Simulation summary

compound & case & functional & remark & result \\
\hline
V_Si + 4 H near the Si$_{4}$O$_{5}$N$_{2}$/Si(001) interface & located in Si, interface 1 at a distance of 1.0 Å & r2SCAN & one site in one model; this method missed its lab check & O-H bond length (charge state 0) 0.978 Å; harmonic O-H stretch wavenumber (charge state 0) 3408 cm-1; anharmonic O-H stretch wavenumber (charge state 0) 3100 cm-1; harmonic O-D stretch wavenumber (charge state 0) 2481 cm-1; anharmonic O-D stretch wavenumber (charge state 0) 2319 cm-1 \\
N dangling bond (backed by two Si) with added OH near the interface of nitrided SiO2 on Si(001) & z = 2.0 Å into amorphous SiO$_{2}$, with z = 0 at interface 2 & r2SCAN & one site in one model; this method missed its lab check & O-H bond length (charge state 0) 0.972 Å; harmonic O-H stretch wavenumber (charge state 0) 3588 cm-1; anharmonic O-H stretch wavenumber (charge state 0) 3371 cm-1; harmonic O-D stretch wavenumber (charge state 0) 2612 cm-1; anharmonic O-D stretch wavenumber (charge state 0) 2497 cm-1 \\
an N vacancy with added H near the interface of Al2O3 on Al0.25Ga0.75N(0001) & 1.5 Å into the Al0.25Ga0.75N from interface 1, the Ga face, (0001), of Al0.25Ga0.75N against Al2O3 & r2SCAN & one site in one model; the passivant doesn't stay bonded at the defect; its depth differs with its charge; this method missed its lab check & O-H bond length (charge state +4) 1.000 Å; harmonic O-H stretch wavenumber (charge state +4) 2954 cm-1; anharmonic O-H stretch wavenumber (charge state +4) 2579 cm-1; harmonic O-D stretch wavenumber (charge state +4) 2151 cm-1; anharmonic O-D stretch wavenumber (charge state +4) 1950 cm-1 \\
Ge dangling bond (backed by two Si and one Ge) with added OH near the interface of SiO2 on relaxed Si0.25Ge0.75(001) & 0.9 Å deep in Si$_{0.25}$Ge$_{0.75}$, measured from interface 1 & r2SCAN & one site in one model; this method missed its lab check & O-H bond length (charge state 0) 0.963 Å; harmonic O-H stretch wavenumber (charge state 0) 3794 cm-1; anharmonic O-H stretch wavenumber (charge state 0) 3626 cm-1; harmonic O-D stretch wavenumber (charge state 0) 2762 cm-1; anharmonic O-D stretch wavenumber (charge state 0) 2672 cm-1 \\